PBEsol on HSE06 geometries predicts that V<sub>Ge</sub>-N<sub>Ge</sub> in germanium (at the measured lattice, charge -2, spin 1/2, about Cs symmetry, nucleus: N with 3 Ge at 1.94 to 1.95 Å, part of the defect, 4.18 Å from the atom with the most spin) (remark: probably depends on the cell's size; sensitive to the k-mesh) has an a<sub>iso</sub>(¹⁴N) of 0.16 MHz, a ¹⁴N dipolar HFCC A<sub>dip</sub> (A∥ = A<sub>iso</sub> + 2A_dip) of 0.26 MHz, an e²Qq/h (¹⁴N) of -4.25 MHz and a ∫(ρ↑ − ρ↓) dV over the atom's Voronoi cell of 0.005 electrons.
r2SCAN+rVV10 predicts that the etch step (*Ge)2(*GeCl)SiCl + Cl(g) → (*Ge)2SiCl2 + *GeCl• (Cl• breaking the Si-Ge dimer bond, from the Si side) on Si<sub>0.5</sub>Ge<sub>0.5</sub>(100)-(2×1) with its dimer atoms each bearing one Cl (bonded neighbors of one Si in the initial state: Cl (2.04 Å), Ge (2.38 Å), Ge (2.39 Å), Ge (2.46 Å), lateral cell area 1.22 nm²) (remark: this method missed its lab check on barriers; its electronic state is in doubt; one random arrangement of the alloy; semilocal DFT tends to lower or remove radicals' barriers; without the halogen atom's spin-orbit coupling) has an energy of the transition state relative to the isolated reactants of -1.60 eV.
TASK predicts that a Ge vacancy near the interface of HfO2 on Ge(001) (0.5 Å into the Ge from interface 1, the upper (001) face of Ge against HfO2, at a site bonded to 2 Ge + 2 O) (remark: one site in one model; includes a wider rearrangement of the stack; not converged with the cell's size; the same calculation in HSE06 missed its lab check) has an effective correlation energy U for defect charge q = -1 of 0.83 eV, an effective correlation energy U for defect charge q = -2 of -0.86 eV and an effective correlation energy U for defect charge q = -3 of 0.21 eV.
r²SCAN gives a C dangling bond (backed by three Si, a C adatom over a second-layer C) with P in place of the C near the interface of SiO2 on the polar faces of 4H-SiC (depth 0.4 Å in a-SiO<sub>2</sub> from interface 1, on Si-face 4H-SiC (0001)) (remark: one site in one model; one charge is only metastable; the same calculation in HSE06 missed its lab check) a position of the 0/-1 charge transition level relative to the valence-band maximum of 4H-SiC of 3.09 eV and a position of the -1/-2 charge transition level relative to the valence-band maximum of 4H-SiC of 3.35 eV.